Calculated properties

Crystal; Symmetry; Case; Method; Remark; Result
WF3Cl2⁺ + Cl + 2e⁻ channel in electron ionization of gaseous WF3Cl3; -; -; B2GP-PLYP-D3(BJ)//ωB97X-D3(BJ); not checked against measurements; minimum energy thermochemically required for the reaction at 0 K 11.39 eV
a-In-Zn-O (cation ratio In:Zn = 1:2); -; "O atom (bonded to 2 In and 2 Zn; 3.70 Å from the defect) at an O vacancy (charge 0; the missing O was bonded to 1 In and 3 Zn; nearest metals In at 1.9 Å, Zn at 2.0 Å, Zn at 2.5 Å, Zn at 2.6 Å and Zn at 3.3 Å)"; LAK on r2SCAN geometries; "such values missed their lab check; a learned potential made the glass; the structure isn't a minimum in HSE06; includes a lasting rearrangement of the glass"; ¹⁷O C_Q 2.76 MHz
the reaction Sc(N(CH3)2)3* → Sc(N(CH3)2)2* + N(CH3)2* on Al/Sc-terminated Al3Sc(111); -; -; harmonic transition-state theory on optB88-vdW//rev-vdW-DF2; the same calculation in rev-vdW-DF2 missed its lab check on barriers; "log10 kf(200 °C) in s⁻¹ 5.2; log10 kf(300 °C) in s⁻¹ 6.6; log10 kf(400 °C) in s⁻¹ 7.7; log10 of the reverse rate constant in s⁻¹ at 300 °C, per site at unit coverages 8.9; log10 of the reactive sticking coefficient at 300 °C 0.0"
AlCl3/a-SiO2 with 4.1 surface Si-CH3 groups per nm²; -; coverage 0.69 per nm², intact; r2SCAN+rVV10; one small patch, and a learned potential made the glass; "d_min(Al_ads-O_surf) 1.93 Å; largest adsorption-induced change in Al-Cl bond length 0.053 Å"
isolated neutral I–Hg atom pair; -; lowest electronic state found, the interaction energy over the bare nuclei's repulsion; scalar-relativistic r2SCAN; not checked against measurements; "screening function at an interatomic distance of 0.4 Å 0.0591; screening function at an interatomic distance of 0.45 Å 0.0466; screening function at an interatomic distance of 0.5 Å 0.0376; screening function at an interatomic distance of 0.6 Å 0.0254; screening function at an interatomic distance of 0.7 Å 0.0172; screening function at an interatomic distance of 0.8 Å 0.0119"
pristine TiN(100); -; Hf atom (bonded to 4 Br, and to N of the surface) of intact adsorbed HfBr4, coverage 0.86 per nm²; r2SCAN on r2SCAN+rVV10 geometries; -; "ground-state Bader charge of Hf 2.03 e; final-state Bader charge of Hf, including the core-hole charge 1.69 e; increase in the adsorbate's Bader electron population with the core hole (an overestimate of the charge transfer) 1.17"
GeH4 adsorbed on bare rutile SnO2(110); -; coverage 0.78 per nm², intact; RPBE-D3//r2SCAN+rVV10; "not checked against measurements; depends on the slab's thickness; at best metastable, as a reacted form is lower in r2SCAN+rVV10"; adsorbate binding energy Eb (more negative = stronger binding) -0.46 eV
Si(111):H (1 H per top Si); -; etch step (*Si)GeH3 + HF(g) + H2O(g) → *SiH + GeH3F(g) + H2O(g) (HF breaking the last Ge-Si back bond, with H2O as the proton's relay), 1.15 nm² cell; RPBE//r2SCAN+rVV10; not checked against measurements; "coadsorption energy E_coads of both reactant molecules (negative = bound) -0.21 eV; ΣE(isolated products) − ΣE(isolated reactants) -0.22 eV; adsorbed product complex energy with respect to the isolated reactants -0.13 eV; ΔE_des for removal of both gas-phase products -0.09 eV"
β-gallium sesquioxide; #12; substitutional chlorine on the oxygen site (Cl_O), on the 4i site with 3 Ga neighbours at a mean 1.91 Å; HSE06; "a further charge may be stable; this method missed its lab check"; "maximum stable charge state, q_max 1 e; lower limit of the stable charge states 0.00 e"
TiO2 with a rutile-type crystal structure; -; (101) film strained 25% of the way to the lattice of RuO2, space group P21/c, the ideal rutile cell's axes; PBEsol; "not checked against measurements; its symmetry isn't settled"; "lattice parameter a 4.597 Å; b lattice parameter 4.561 Å; cell length c 2.942 Å; formula unit volume Vfu 30.85 Å3; maximum deviation from 90° of the angles between lattice vectors 0.2 degrees"
the gas-phase dissociative ionization e⁻ + SiMe2Cl2 → SiMe2Cl⁺ + Cl + 2 e⁻; -; -; CCSD(T)//ωB97X-D3(BJ); not checked against measurements; minimum energy thermochemically required for the reaction at 0 K 11.66 eV
Zn substituting for one Ir atom 2.2 Å beneath the stepped Ir(211) surface; -; -; rev-vdW-DF2; -; "z(Zn) − z(top atoms of clean surface) -2.31 Å; off-site displacement of Zn 0.06 Å; distance between Zn and the closest Ir atom 2.63 Å; partial charge on Zn from Bader analysis 0.62 e; largest atomic displacement in the host lattice 0.07 Å"
SiCl2I2 adsorbed on Si-terminated C54-TiSi2(111); -; -; detailed balance with unit sticking on rev-vdW-DF2; this method missed its lab check on binding energies; "base-10 logarithm of the desorption rate constant in s⁻¹ at 200 °C 11.3; base-10 logarithm of the desorption rate constant in s⁻¹ at 300 °C 12.3; base-10 logarithm of the desorption rate constant in s⁻¹ at 400 °C 12.9"
the gas-phase ion-pair formation e⁻ + WCl3(OH) → WCl3⁺ + OH⁻ + e⁻; -; -; CCSD(T)//ωB97X-D3(BJ); "not checked against measurements; a ground state's spin is unsure"; minimum energy thermochemically required for the reaction at 0 K 10.59 eV
amorphous Si3N4 with surface NH2 (4.3 nm⁻²) and NH (4.3 nm⁻²); -; "band of the Si-N stretch of NH2 bonded to Si (mixed with the motion of the slab's own bonds; wag of NH2 bonded to Si; 6 modes per cell), 1.2 nm² cell"; PBEsol; one small patch, and a learned potential made the glass; average bond length for the stretching mode 1.740 Å
clean tungsten (110) surface; -; "reaction Hf(NMe2)4 → C8H23HfN4* + H* (by C-H scission; Hf(NMe2)4 = tetrakis(dimethylamido)hafnium) at a full inhibitor layer of methanesulfonic acid (bound by MeSO3H → CH3SO3* + ½ H2; 6.1 per nm²), 1.48 nm² cell, gas at 10 Pa"; transition-state theory on r2SCAN+rVV10; "not checked against measurements; a product has no bond to the surface, and might desorb; an inhibitor lifts off the surface, over an unknown barrier; an unconfirmed saddle; assumes that the H is carried off; includes a rearrangement of the surface; the inhibitors move aside, over an unknown barrier; with estimated vibrations"; "log10 of net reaction events per site per second at 150 °C, disregarding competing reactions -12.9; log10 of net reaction events per site per second at 250 °C, disregarding competing reactions -11.7; log10 of net reaction events per site per second at 350 °C, disregarding competing reactions -10.9"
polar orthorhombic (Pca21) Hf0.5Zr0.5O2 with Bi on 12.5% of the cation sites and compensating vacancies on 3.12% of the O sites; -; stress-free, one quasi-random Hf14Zr14Bi4O62 cell, single domain, axis 1 the long one and 3 along the polarization as counted from fluorite; LDA; not checked against measurements; "C44 78 GPa; C55 61 GPa; C66 103 GPa"
Ir(CH2CHCH2)(CO)3/Al(N(CH3)2)3/H2 thermal ALD process for IrAl on Al/Ir-terminated IrAl(110); -; doses: 10 Pa for 2 s then 100 Pa for 10 s then 100 Pa for 10 s, with 5 s purges; a mean-field microkinetic model on RPBE//rev-vdW-DF2 (worse than guessing on published processes); "this model missed its lab check; growth from the precursor alone may be false; the model has no sink for the precursor's carbon, so any that stays limits growth; self-limited growth, off the film's composition"; "net Al atom uptake per ALD cycle at 200 °C 0.00 atoms/nm²; net Ir atom uptake per ALD cycle at 200 °C 1.5 atoms/nm²; net Al atom uptake per ALD cycle at 300 °C 0.0089 atoms/nm²; net Ir atom uptake per ALD cycle at 300 °C 4.0 atoms/nm²"
reaction MoO2(acac)2(g) + 2 Si2H6(g) → Mo(s) + 2 CH3CCC(CH3)O(g) + 4 SiO(g) + 7 H2(g); -; acac: acetylacetonate; ωB97M-V with measured sublimation enthalpies; this method missed its lab check; change in enthalpy on reaction, ΔH, at 298 K 7.53 eV
isolated neutral F–Fe atom pair; -; lowest electronic state found, relative to the separate atoms; scalar-relativistic LDA; not checked against measurements; "interatomic potential energy U(r) at r = 0.125 Å 11302.2 eV; interatomic potential energy U(r) at r = 0.15 Å 8173.2 eV; interatomic potential energy U(r) at r = 0.2 Å 4637.0 eV; interatomic potential energy U(r) at r = 0.25 Å 2874.1 eV; interatomic potential energy U(r) at r = 0.3 Å 1915.3 eV; interatomic potential energy U(r) at r = 0.35 Å 1338.8 eV"
substitutional F on the O site in amorphous In-Zn-O (In:Zn = 1:1); -; at an O site originally bonded to In at 2.08 Å, In at 2.09 Å, In at 2.26 Å, In at 2.33 Å, Fermi level at the conduction band minimum, against ½F2 and ½O2; HISS; "a learned potential made the glass; not checked against measurements; one site in one model"; formation energy of the defect in the +1 charge state -1.27 eV
α-aluminum(III) oxide; -; substitutional sulfur on the oxygen site (S_O), with the pure elements as reservoirs; HSE06; not checked against measurements; "formation energy for EF in the middle of the band gap 6.72 eV; most stable charge state with the Fermi level at midgap 0.00 e; formation energy in the +4 charge state with the Fermi level at the valence band maximum 0.71 eV; formation energy in the +2 charge state with the Fermi level at the valence band maximum 3.11 eV; formation energy in the 0 charge state with the Fermi level at the valence band maximum 6.72 eV"
amorphous Ga-Zn oxide (Ga:Zn = 5:1); -; "H atom (neighbours Ga at 1.56 Å (which has 3 O), Ga at 1.84 Å (3 O); nearest O at 2.49 and 2.69 Å) at an O vacancy holding two H (charge +2; as one H on metal and a hydroxyl; the missing O was bonded to 3 Ga; nearest metals Ga at 1.8 Å, Ga at 1.9 Å, Ga at 2.2 Å, Ga at 3.4 Å and Ga at 3.7 Å)"; r²SCAN; "such values missed their lab check, which had only other elements; a learned potential made the glass"; "²H QCC (C_Q) 0.103 MHz; quadrupolar asymmetry parameter ηQ 0.04"
CH3NCCH2* → CH3N* + CH2C* on Al/Ni-terminated NiAl(110); -; -; r2SCAN+rVV10//rev-vdW-DF2; not checked against measurements; reaction energy relative to isolated adsorbed species, without coadsorbate interactions -0.04 eV
Ru(cyclo[C(CHCH3)CHCHCHCH]) adsorbed on Al-terminated RuAl(100) precovered with 7.4 Al per nm²; -; 1.07 nm² cell; rev-vdW-DF2; -; "d_min(Ru–Al), adsorbate Ru to surface Al 2.47 Å; d_min(C–Al), adsorbate C to surface Al 2.09 Å; length of the longest C-C bond within the adsorbed species 1.52 Å; largest Ru-C bond length inside the adsorbate 2.27 Å"
In-Ga-Zn oxide (amorphous, 2:1:1 metal atomic ratio); -; "In atom (neighbours O at 2.08, 2.10, 2.12 and 2.14 Å; nearest metal Ga at 2.99 Å; 1.84 Å from the defect) at an O vacancy holding one H (charge 0; as H on metal; the missing O was bonded to 3 In and 1 Zn; nearest metals Ga at 1.7 Å, In at 1.8 Å, In at 2.3 Å, Zn at 2.9 Å and In at 3.6 Å)"; LAK on r2SCAN geometries; "a learned potential made the glass; this form is never the stable one in HSE06"; "s contribution to the local spin moment in the PAW sphere 0.016 electrons; α minus β p-electron population in the atom's PAW sphere 0.018 electrons; d spin density integrated over the atom's PAW sphere 0.010 electrons"
Ce:HfO2 in the antipolar Pbca phase, 6.25 cation% Ce; -; clamped to the polar phase's (111) plane at -2% biaxial strain, in its own lowest orientation, one quasi-random Hf30Ce2O64 cell; PBEsol; not checked against measurements; "smallest of the three pseudocubic lattice parameters 4.993 Å; length of the middle pseudocubic axis 5.036 Å; maximum pseudocubic lattice parameter 5.196 Å"
gas-phase reaction Rh(thd)3 + H2 → RhH(thd)2 + Hthd; -; thd: 2,2,6,6-tetramethyl-3,5-heptanedionato; transition-state theory on r2SCAN-D4//PBE0-D3(BJ); "not checked against measurements; oxidative addition wasn't searched"; "log10 of the pseudo-first-order rate coefficient (s⁻¹) at 200 °C under 100 Pa of the co-reactant -12.8; log10 of the pseudo-first-order rate coefficient (s⁻¹) at 300 °C under 100 Pa of the co-reactant -9.7; log10 of the pseudo-first-order rate coefficient (s⁻¹) at 400 °C under 100 Pa of the co-reactant -7.5"
diamond (carbon); -; zirconium on a lattice site (Zr_C); DD-RSH-CAM; -; "nearest-neighbor Zr-C distance (charge state +1) 1.88 Å; zirconium displacement from the lattice site in the +1 charge state 0.45 Å; nearest-neighbor Zr-C distance (charge state 0) 1.87 Å; zirconium displacement from the lattice site in the 0 charge state 0.48 Å; nearest-neighbor Zr-C distance (charge state -1) 1.90 Å; zirconium displacement from the lattice site in the -1 charge state 0.09 Å"
gas-phase dissociative ionization e⁻ + SiH(OMe)3 → SiH(OMe)2 + OCH3⁺ (rearranged) + 2 e⁻; -; -; B2GP-PLYP-D3(BJ)//ωB97X-D3(BJ); not checked against measurements; minimum energy thermochemically required for the reaction at 0 K 12.36 eV
aqueous oxidation of the Si-Si bond of Si(GeH3)2(OH)-SiH3 (a cluster model of SiGe) by peracetic acid; -; 3 further explicit waters, etchant at 1 mol/L, multistep oxidation; r2SCAN-D4/SMD//B3LYP-D4; this method missed its lab check; "G_rel of the reactant complex (RC) at 25 °C, with the infinitely separated reactants set to zero 16.5 kJ mol⁻¹; ΔG‡(TS1) relative to separated reactants (Si–O formation + 2 H transfers, 25 °C) 65.5 kJ mol⁻¹; relative Gibbs energy of the intermediate adduct (25 °C, separated reactants taken as zero) 61.3 kJ mol⁻¹; ΔG(TS2) vs. separated reactants (Si–O forming, Si–Si and O–O breaking, 25 °C) 55.2 kJ mol⁻¹; product-complex free energy at 25 °C, referenced to the free reactants -490.0 kJ mol⁻¹"
unsupported (100) nanosheet comprising 6 cationic layers of orthorhombic Pca21-Hf0.5Zr0.5O2; -; polar axis c, Hf and Zr in alternate planes, 1×2 cell, bare, doped with 1 La for Hf and 1 interstitial H per 51 Å² cell, dopants in the outermost cation layer at the face with the lower vacuum level before doping; one-shot HSE06 on r2SCAN+rVV10 orbitals and geometries; "the same calculation in r2SCAN+rVV10 missed its lab check; the doped film is only metastable"; E_seg vs. slab center (negative favors segregation) -2.483 eV per La